Computed values

Compound	Space group	Method	Formation energy [eV atom⁻¹]	experiment
RbCaScF6	Imma	r2SCAN	-3.94	-
Pb5S2Br6	C2/m	r2SCAN+rVV10	-0.93	-
RbCaGaF6	Imma	r2SCAN	-3.40	-
sulphur hexafluoride	C2/m	r2SCAN+rVV10	-1.96	-
Pd4SnSi3	Pm	r2SCAN	-0.46	-
Na4Al3Si3O12Cl	P-43n	r2SCAN	-2.92	formation enthalpy -13458 kJ/mol for Na8Al6Si6O24Cl2 (sodalite, 298.15 K)
CsBeMnSe3	Cmcm	r2SCAN+rVV10	-1.04	-
C4H2BrIN2	Pnma	r2SCAN+rVV10	0.17	-